First-principles data

- gas-phase ion-pair formation e⁻ + ZnMe(StBu) → Zn(StBu)⁺ + CH3⁻ + e⁻: PBE0-D3(BJ)//ωB97X-D3(BJ) (remark: not checked against measurements) thermodynamic threshold energy at 0 K 10.58 eV
- Ti in place of Al at the 180° domain wall on (21-30) in wurtzite AlN, an IDB* with a kink every 2½ cells, whose step moves those kinks, charge +1, one defect per 82 Å² of wall: r2SCAN+rVV10 (remark: not checked against measurements; uncorrected for its images' field, which can attract the wall) easier-direction activation barrier for a domain-wall step across the defect 0.798 eV, barrier to the wall stepping through the defect in the less favourable direction 0.798 eV, highest overall energy barrier for domain-wall motion past the defect in the easier direction 1.102 eV, largest overall uphill energy for the domain wall to get past the defect, harder of the two directions 1.144 eV
- product complex (PC) of Al(CH$_3$)$_3$(g) + Si(OH)(OSiH$_3$)$_3$(g) → Al(CH$_3$)$_2$(OH)(g) + Si(CH$_3$)(OSiH$_3$)$_3$(g), singlet; second reactant: a molecular model of a lone silanol; surface modeled: silica: ωB97X-D3(BJ) ΔS(298 K, 1 bar) relative to separated reactants -233.8 J/(mol K), Al–O distance for the extra bond between the two reactants 1.89 angstrom, Al-O Mayer bond order (extra bond between the reactants) 0.56, Hirshfeld partial charge summed over the first reactant's atoms 0.07 e
- clean ruthenium (0001) surface, tetrakis(tert-butoxo)hafnium adsorbed on a full inhibitor layer of acetylacetone (enol) (bound by Hacac → C5H7O2* + ½ H2; 2.5 per nm²), less one molecule per cell,, lateral cell area: 1.57 nm²: rev-vdW-DF2//r2SCAN+rVV10 (remark: not checked against measurements) molecular adsorption energy (negative if bound) -1.05 eV
- fluorinated α-Al2O3(0001), with 10.2 F per nm², ligand transfer F* + Al(CH3)3 → CH3* + AlF(CH3)2, which hands CH3 to a top Al atom (originally bonded to 2 O and 2 F), 1.37 nm² cell: RPBE//r2SCAN+rVV10 (remark: not checked against measurements; the starting site has a lower form) ΔE$_{ads}$ before reaction (negative if bound) -0.40 eV, overall reaction energy, separated reactants to separated products -0.39 eV, final-state energy before desorption, relative to the separated reactants -0.44 eV, product desorption energy 0.05 eV
- adsorbed atomic F on clean monoclinic WO$_3$(001), θ = 0.92 nm⁻²: r2SCAN+rVV10 (remark: a self-trapped state could be lower; the gap nearly closes, so it's sensitive to the cell and method) adsorption-induced deformation energy of the surface 0.98 eV, adsorbate-surface interaction energy E$_{int}$ at the adsorbed geometry -2.67 eV, adsorption energy contribution from nonlocal vdW correlation -0.14 eV, ΔZPE of adsorption 0.06 eV, highest adsorbate harmonic frequency 578 cm^-1
- (NH$_2$ + H)/Si(100)-(2×1) (1 NH$_2$ and 1 H per dimer, all NH$_2$ on the same side of the row), reaction NH2* + BuSH → SBu* + NH3 (BuSH = butanethiol), lateral cell area: 1.18 nm²: optB88-vdW//r2SCAN+rVV10 (remark: not checked against measurements) energy change of reaction from isolated reactants to adsorbed products -0.88 eV, overall reaction energy, separated reactants to separated products -0.55 eV, desorption energy of the gaseous by-product 0.33 eV
- OH-terminated amorphous SiO$_2$ (4.1 OH nm⁻²), reaction O-H* + AlMe3 → O-AlMe2* + CH4 (AlMe3 = trimethylaluminium) at a full inhibitor layer of acetic acid (bound by AcOH + OH* → C2H3O2* + H2O; 3.4 per nm²), A = 1.45 nm², P = 10 Pa: transition-state theory on ωB97M-V//r2SCAN+rVV10 (remark: not checked against measurements; one patch of a glass that a learned potential made; the slab has a lower form; with estimated vibrations) log10(net TOF / s⁻¹) at 150 °C, without competing reactions -1.2, log10(net TOF / s⁻¹) at 250 °C, without competing reactions -1.1, log10(net TOF / s⁻¹) at 350 °C, without competing reactions -1.1